First-principles data

Mn-doped ZnO (P63mc, 6.25% of Zn sites substituted, 2.6×10²¹ cm⁻³), periodically repeated neutral impurity with 3m point symmetry, at the pure host's r2SCAN lattice constants
functional: r2SCAN meta-GGA
remark: not checked against measurements
⟨d_NN⟩ around Mn: 2.026 angstrom
d_min(Mn–NN): 2.022 angstrom
maximum nearest-neighbor (NN) distance d_max of Mn: 2.040 angstrom
off-centre displacement of manganese: 0.01 angstrom
mag. moment/dopant: 5 μ_B
avg. NN bond length of the replaced host atom (undoped): 1.973 angstrom